DFT results

SrZn2N2 [P-3m1] | r²SCANh | formation enthalpy -0.43 eV per atom
MnFeGa2(001) surface [Pmmm] | DFT (r2SCAN) | electron work function 4.02 eV
Cs2Pd3 [R-3m] | DFT (r2SCAN) | V/N 33.7 Å³/atom
Mn3Fe(010) surface [Immm] | DFT (r2SCAN) | specific surface energy 2.08 J/m²
LaIn2Bi2 [P63/mmc] | r²SCAN+rVV10 | density 7.18 g cm⁻³ | ΔE vs. competing phases 148 meV atom⁻¹ | E_coh 3.30 eV per atom | total DOS at the Fermi energy 0.77 per eV per atom
Ti2In2N [P-3m1], double counting: fixed, bands: pbesol, kelvin: 600 | PBEsol+DMFT at 600 K with a fixed double counting, paramagnetic | paramagnetic DMFT band gap 0.0 eV | DMFT mass enhancement 1.14 | linear specific-heat coefficient γ (DMFT, per f.u.) 12.0 mJ/(mol K²) | DMFT long-time local moment along one axis in the paramagnetic state, maximum over sites 0.15 Bohr magnetons | maximum DMFT instantaneous local moment √⟨m_z²⟩ 1.58 Bohr magnetons
ordered Mg0.2Zn0.8S [P3m1] | GW (G₀W₀@HSE06) | calculated energy band gap 4.17 eV
GeTe3 [Pmm2] | DFT (r2SCAN) | V/N 30.7 Å³/atom